Calculated properties

With r2SCAN molecular dynamics, we obtain for one impact of a neutral 35 eV Ar atom on rearranged form of amorphous SiO2 with F (incident along the normal, on a line that passes 0.56 Å from F 1.4 Å below the top and 0.92 Å from Si 2.3 Å below the top, slab at 0 K) (remark: the total energy wasn't well conserved; one trajectory, not a mean; a learned potential made the glass) a greatest recoil energy of any of the slab's O atoms of 13.91 eV, a greatest recoil energy of any of the slab's Si atoms of 2.42 eV and a greatest recoil energy of any of the slab's F atoms of 20.68 eV.